Calculated properties

LiSr3Be3(BO3)3F4 (R3m) | r2SCAN meta-GGA | frequency of the most intense IR-active phonon 1267 cm^-1 | intensity of the strongest IR band 5252 km/mol | total infrared intensity 14320 km/mol | maximum polar-mode LO frequency ω_LO 1386 cm^-1